## the aqueous equilibrium [TiO(H2O)5]²⁺ + HSO4⁻ + H⁺ ⇌ [Ti(SO4)(H2O)5]²⁺ + H2O, ligand, in any protonation state: sulfate
r2SCAN-D4/SMD//B3LYP-D4 with no outer waters and a literature proton hydration energy results
remark: not checked against measurements, and ωB97M-V/SMD's mean absolute error on binding constants is 8.1 log units
logarithmic equilibrium constant log K at 25 °C: -9.7

## peroxide O-O bond arising from self-trapping of holes (net charge +2) in the amorphous In2O3 network, on atoms within a few Å of an O site at the VBM, initial O–In bond lengths 2.14, 2.21, 2.31 and 2.31 Å
HSE06 results
remark: a learned potential made the glass; not checked against measurements, and a related check on crystals missed; a single hole may be bound too weakly; one site in one model
effective U of the defect: -0.37 eV

## Pca2_1 ZrO2:(Gd,Ga) with 3.12% Gd and 3.12% Ga on the cation sublattice and 1.56% charge-compensating V_O on the O sublattice, stress-free, single Zr30GdGaO63 special quasirandom structure, collective polarization reversal through the nonpolar tetragonal intermediate
r2SCAN+rVV10 results
remark: 4f levels left out
V‡ per cation site: 34.02 Å^3
calculated band gap E_g (at the transition state): 4.22 eV

## dissociation of C2F5Cl into CF2ClCF2 and F in the gas phase, parent molecule: chloropentafluoroethane
B2GP-PLYP-D3(BJ)//ωB97X-D3(BJ) results
remark: not checked against measurements
bond dissociation energy D_0: 5.18 eV

## AlN(10-10) surface with every topmost Al capped by one NH2 and every topmost N by one H, N atom (in H4HfN2; bonded to 2 H and Hf; accepting an H bond from N; one of 2 alike) of the adsorbed product of the step N-H* + N-Hf(NH2)3* → (N)2Hf(NH2)2* + NH3 (earlier: HfCl4 binds at N-H and loses Cl as HCl, then NH3 replaces the grafted group's Cl with NH2, releasing HCl (three times)), adsorbed at an areal density of 1.08/nm²
HSE06 ΔSCF on r2SCAN+rVV10 geometries results
remark: not checked against measurements; the product may have lower forms
N 1s binding energy shift relative to N bonded to 3 H in gas-phase NH3: -3.29 eV

## bare Pnma-NiSi(010) (shortest cell edge along b), O atom (bonded to C; one of 4 alike) of intact adsorbed W(CO)6, adsorbed at an areal density of 0.89/nm²
RPBE ΔSCF on r2SCAN+rVV10 geometries results
remark: its lab check passed, but had no case like this; the thin slab distorts; the surface is metastable, as it has a lower form; a bond of the surface opens
O 1s core-level binding energy relative to E_F (calibrated against one experimental peak): 532.30 eV

## H at the Σ3 (112)[1-10] symmetric tilt grain boundary in fcc Rh, 1.41 solute atoms per nm²
PBEsol results
remark: the same calculation in r2SCAN missed its lab check
min. E_seg, E(most stable segregation site) − E(most stable site in bulk Rh): -0.25 eV

## the gas-phase reaction CHICO → CHCO + I
r2SCAN+rVV10//PBE0-D3(BJ) results
molar reaction enthalpy at 298 K: 212.3 kJ mol⁻¹

## vacant O site in low-density amorphous InGaZnO4 (mass density 5.53 g/cm³), 32 sites able to capture electrons sampled, E_F − E_CBM = 0
r²SCAN results
remark: a learned potential made the glass; not checked against measurements
percentage of sites favoring the +2 charge state energetically: 66 %
percentage of sites favoring the 0 charge state energetically: 34 %

## pristine Ru(0001) compared with an amorphous Si3N4 surface carrying 4.3 NH2 and 4.3 NH groups per nm², initial uptake of bis(ethylcyclopentadienyl)ruthenium after the inhibitor hexafluoroacetylacetone (enol) (100 Pa; a layer with a one-molecule gap in each cell wherever it stays), 10 Pa precursor partial pressure
transition-state theory on rev-vdW-DF2//r2SCAN+rVV10 (no better than guessing on published processes) results
remark: this method missed its lab check on sticking probabilities; first steps on ideal surfaces, not a film's selectivity; one patch of a glass that a learned potential made; the slab has a lower form; this approach missed its lab check on selectivity; uptake on Ru(0001) may be too high
decadic logarithm of the uptake rate ratio r(Ru(0001))/r(Si3N4) at 150 °C: 22.5
decadic logarithm of the uptake rate ratio r(Ru(0001))/r(Si3N4) at 250 °C: 19.2
decadic logarithm of the uptake rate ratio r(Ru(0001))/r(Si3N4) at 350 °C: 16.9

## C at the Σ3 (111)[1-10] symmetric tilt grain boundary in fcc Cu, substituting for Cu 0.9 Å from the boundary plane, one solute atom per 0.66 nm²
r²SCAN results
remark: this method missed its lab check; the solute relaxes over 1 Å off that site
impurity segregation energy, bulk Cu interstitial site as zero (negative = exothermic segregation): 1.01 eV

## gas-phase reaction Al(CH3)ClF → AlClF + CH3
optB88-vdW//PBE0-D3(BJ) results
remark: not checked against measurements
molar reaction enthalpy at 298 K: 329.9 kJ mol⁻¹

## methylated amorphous SiO2 (a model of SiOCH), with 2.8 Si-CH3 and 1.4 OH per nm², reaction [C4H12NSi]* + Ru(dmbd)(CO)3 → [C4H12NSi]Ru(dmbd)(CO)2* + CO (Ru(dmbd)(CO)3 = tricarbonyl(2,3-dimethylbutadiene)ruthenium) at a full inhibitor layer of bis(dimethylamino)dimethylsilane (bound by SiMe2(NMe2)2 + H* → SiC4H12N* + C2H7N; 0.7 per nm²), 1.45 nm² cell
r2SCAN+rVV10 results
remark: an unconfirmed saddle; one patch of a glass that a learned potential made; the slab may have a lower form
QTAIM charge of the reacting N atom at the transition state: -1.46 e
QTAIM charge of the reacting Ru atom at the transition state: 0.86 e
QTAIM charge of the reacting C atom at the transition state: 1.04 e

## bare Pt(111), one impact of a neutral 4 eV Xe atom, incident at 45° from the normal, on a line that passes 0.94 Å from Pt at the top and 1.90 Å from Pt at the top, slab at 0 K
r2SCAN molecular dynamics results
remark: one trajectory, not a mean
deepest penetration of the xenon projectile beneath the uppermost slab atom (negative if it stays above that atom): -2.08 angstrom
smallest projectile–Pt internuclear distance during the collision: 2.37 angstrom

## Ti2CN (I41/amd), W migration by the vacancy mechanism, an ordered alloy, on Ti's site, paired with a vacancy of Ti
optB86b-vdW on r2SCAN geometries results
remark: not checked against measurements; activation energies built on it missed their lab check
migration energy along [100]: 4.80 eV
upper limit on the migration energy for diffusion in all three dimensions: 5.44 eV
E_saddle,max (solute hops) − E_min (solute–vacancy pair): 4.80 eV

## In-substituted polar orthorhombic ZrO2 with In on 6.25% of cation sites and 1.56% of the O sites vacant to compensate it, (111) film with ε_xx = ε_yy = -2% in the film plane, one quasirandom Zr30In2O63 supercell, monodomain, index 1 for the long axis, index 3 for the polarization direction relative to fluorite
PBEsol results
remark: not checked against measurements
d33,f (clamped film, out-of-plane): -3.67 pm/V